{"formula": "Ba2Ir2BSn2", "sg": "C2/m", "case": "Ir-site Ru (RuIr), 1 in 8", "xc": "HSE", "substitution energy [eV]": 0.72}
{"formula": "LaCoGe3", "sg": "I4mm", "case": "In substituting for Ge (5-fold site), 1 in 15", "xc": "SG4", "remark": "doubtful: it includes the strain energy of another functional's geometry", "substitution energy [eV]": 0.97}
{"formula": "LaAu2ZnGa", "sg": "I-4m2", "case": "Au-site Ag (AgAu), 1 in 10", "xc": "r²SCAN+rVV10", "remark": "doubtful: it includes the strain energy of another functional's geometry", "substitution energy [eV]": 0.91}
{"formula": "In3SbS6", "sg": "P2_1/m", "case": "Sb-site Si (SiSb), 1 in 4", "xc": "r²SCAN", "substitution energy [eV]": 0.53}
{"formula": "CuCoGaO4", "sg": "Imma", "case": "Co-site Mn (MnCo), 1 in 4", "xc": "r²SCAN", "remark": "not the ground state; doubtful", "substitution energy [eV]": -1.79}
{"formula": "Ga4Al3As7", "sg": "Imm2", "case": "As-site P (PAs) (site 4 of 7), 1 in 14", "xc": "MACE-MPA-0 (machine-learned potential)", "substitution energy [eV]": -0.15}
{"formula": "La5AgSn2", "sg": "I4/mmm", "case": "Ag-site Li (LiAg), 1 in 4", "xc": "GGA-PBEsol", "substitution energy [eV]": -0.05}
{"formula": "L21 TaCo2Al", "case": "Co-site Ir (IrCo), 1 in 16", "xc": "MACE-MPA-0 (machine-learned potential)", "substitution energy [eV]": -0.42}
{"formula": "CdI2-type SiS2", "case": "S-site Se (SeS), 1 in 36", "xc": "rVV10", "substitution energy [eV]": 0.67}
{"formula": "Ga2AlAs3", "sg": "R3", "case": "Al-site Cd (CdAl) (site 2 of 2), 1 in 4", "xc": "GGA-PBEsol", "substitution energy [eV]": 1.38}
{"formula": "HfAuIn", "sg": "P-6m2", "case": "Au-site Cu (CuAu), 1 in 12", "xc": "r²SCAN+rVV10", "substitution energy [eV]": 0.53}
{"formula": "Cu7Zn", "sg": "Fm-3m", "case": "Zn-site Au (AuZn), 1 in 4", "xc": "GGA-PBEsol", "remark": "doubtful", "substitution energy [eV]": 0.21}
{"formula": "Ti3AlB4", "sg": "Pmmm", "case": "Al-site Cd (CdAl), 1 in 4", "xc": "LDA", "remark": "doubtful: it includes the strain energy of another functional's geometry", "substitution energy [eV]": 0.88}
{"formula": "kesterite Cu2ZnGeS4", "sg": "I-4", "case": "Au substituting for Zn, 1 in 4", "xc": "PET-MAD-S 1.6 (machine-learned potential)", "substitution energy [eV]": 2.25}
{"formula": "Sn2Ge2Se3Te", "sg": "Pm", "case": "Te-site Sb (SbTe) (3-fold site), 1 in 4", "xc": "rVV10", "substitution energy [eV]": 1.02}
{"formula": "MnRh4NiGa2", "sg": "P4/mmm", "case": "Ni-site Co (CoNi), 1 in 4", "xc": "GGA-PBEsol", "substitution energy [eV]": 0.23}
{"formula": "δ-Al3Ni2", "sg": "P-3m1", "case": "Ru substituting for Ni, 1 in 12", "xc": "AM05", "remark": "doubtful: it includes the strain energy of another functional's geometry", "substitution energy [eV]": 0.67}
{"formula": "Sr4HgPb2", "sg": "R-3m", "case": "K substituting for Sr (7-fold site), 1 in 16", "xc": "GGA-PBEsol", "substitution energy [eV]": 1.31}
{"formula": "Ti3GaC", "sg": "R-3m", "case": "Ga-site Ge (GeGa), 1 in 7", "xc": "PET-OMat-S (machine-learned potential)", "substitution energy [eV]": 0.05}
{"formula": "Ag2SiTe3", "sg": "Cm", "case": "Ag-site Pb (PbAg), 1 in 12", "xc": "r²SCAN", "substitution energy [eV]": 0.51}
{"formula": "ScFeSi", "sg": "P4/nmm", "case": "Os substituting for Fe, 1 in 8", "xc": "SevenNet-0 (machine-learned potential)", "substitution energy [eV]": 0.25}
{"formula": "Ti2Rh", "sg": "I4/mmm", "case": "Lu substituting for Rh, 1 in 9", "xc": "r²SCAN+SOC", "substitution energy [eV]": 3.89}
{"formula": "ZrNbRu2", "sg": "P4/mmm", "case": "Zr-site Ti (TiZr), 1 in 8", "xc": "HSE", "substitution energy [eV]": -0.19}
{"formula": "Ti2AlC MAX phase", "sg": "P6_3/mmc", "case": "C-site Cl (ClC), 1 in 8", "xc": "r²SCAN+SOC", "remark": "doubtful: it includes the strain energy of another functional's geometry", "substitution energy [eV]": 1.73}